First-principles data

With PET-OMat-S (machine-learned potential), we obtain for the (010) face of monoclinic Cu2ZnSiSSe3 (space group Cm, No. 8) (3.8 Å thin film) a γ_surf of 0.36 J/m^2.
Calculations on the (110) face of monoclinic Sc4ZrRh (space group C2/m, No. 12) (6.3 Å thin film) with vdW-DF-cx (remark: doubtful: it includes the strain energy of another functional's geometry) yield a γ_surf of 1.80 J/m^2.
Calculations on the (10-11) surface of Hf4C3 (space group R-3m) (14.1 Å film) with PBEsol yield a γ_surf of 3.49 J/m^2.
Calculations on the (010) face of orthorhombic Na4TlI5 (space group Immm, No. 71) (13.2 Å thin film) with WC (remark: doubtful: it includes the strain energy of another functional's geometry) yield a γ_surf of 0.11 J/m^2.
Calculations on the (100) face of tetragonal CsKS (space group P4/nmm, No. 129) (12.6 Å thin film) with r2SCAN+D3(BJ) yield a γ_surf of 0.37 J/m^2.
Calculations on the (0001) face of rhombohedral MgNi2Cu3 (space group R-3m, No. 166) (18.8 Å thin film) with HSE06 (remark: doubtful: it includes the strain energy of another functional's geometry) yield a γ_surf of 1.11 J/m^2.
With PET-OMat-S (machine-learned potential), we obtain for the (100) face of tetragonal CdHg4S2Se3 (space group I-4m2, No. 119) (8.5 Å thin film) a γ_surf of 0.15 J/m^2.
Calculations on the (11-20) face of rhombohedral Ba2Pt2Al (space group R-3m, No. 166) (8.7 Å thin film) with HSE06 (remark: doubtful: it includes the strain energy of another functional's geometry) yield a γ_surf of 0.60 J/m^2.
With r2SCAN, we obtain for the (110) face of tetragonal TaMo (space group P4mm, No. 99) (4.5 Å thin film) a γ_surf of 2.93 J/m^2.
With r2SCAN+rVV10, we obtain for the (100) face of tetragonal Mn4RhCo3 (space group I4/mmm, No. 139) (8.1 Å thin film) a γ_surf of 2.59 J/m^2.
Calculations on the (110) face of tetragonal Co2CuAl4 (space group I4/mmm, No. 139) (9.8 Å thin film) with PBEsol yield a γ_surf of 1.77 J/m^2.
With PET-OMAD-S (machine-learned potential), we obtain for the (100) face of monoclinic Ag3Al (space group C2/m, No. 12) (10.0 Å thin film) a γ_surf of 1.22 J/m^2.
With HSE06, we obtain for the (110) face of tetragonal MgFe4Rh5 (space group P4/mmm, No. 123) (4.2 Å thin film) (remark: doubtful: it includes the strain energy of another functional's geometry) a γ_surf of 2.05 J/m^2.
Calculations on the (100) face of tetragonal CaZnGa3 (space group I-4m2, No. 119) (8.3 Å thin film) with PBEsol yield a γ_surf of 0.98 J/m^2.
Calculations on the (0001) face of hexagonal Ni2Sn3 (space group P6_3/mmc, No. 194) (12.4 Å thin film) with r2SCAN yield a γ_surf of 0.90 J/m^2.
With r2SCAN+rVV10, we obtain for the (10-10) face of hexagonal Sc6AgTe2 (space group P-62m, No. 189) (13.5 Å thin film) a γ_surf of 1.14 J/m^2.
With PBEsol+D3, we obtain for the (11-20) face of trigonal Cd2ZnSe3 (space group P3m1, No. 156) (10.5 Å thin film) (remark: doubtful: it includes the strain energy of another functional's geometry) a γ_surf of 0.48 J/m^2.
Calculations on the (311) face of cubic NbMo (space group Fd-3m, No. 227) (7.7 Å thin film) with PBEsol yield a γ_surf of 3.25 J/m^2.
With PBEsol, we obtain for the (100) surface of Cs2IrFCl5 (space group I4mm) (10.7 Å film) a γ_surf of 0.11 J/m^2.
With r2SCAN+SOC, we obtain for the (100) face of tetragonal Ta7Nb (space group I4/mmm, No. 139) (7.0 Å thin film) (remark: doubtful: it includes the strain energy of another functional's geometry) a γ_surf of 2.55 J/m^2.
Calculations on the (10-11) face of rhombohedral YTi6Sn4 (space group R-3m, No. 166) (14.5 Å thin film) with PET-OMat-S (machine-learned potential) yield a γ_surf of 1.48 J/m^2.
Calculations on the (11-20) face of rhombohedral TiCoAl2 (space group R-3m, No. 166) (5.5 Å thin film) with r2SCAN yield a γ_surf of 1.55 J/m^2.
Calculations on the (10-11) face of rhombohedral Ir3Cu2 (space group R-3m, No. 166) (4.6 Å thin film) with r2SCAN (remark: doubtful: the cells may differ in a second way, such as a distortion that only some of them made, so their differences needn't come from the stated change) yield a γ_surf of 2.56 J/m^2.
With MACE-MPA-0 (machine-learned potential), we obtain for the (010) surface of Mn6Rh5Pd (space group Cmmm) (19.1 Å film) a γ_surf of 1.80 J/m^2.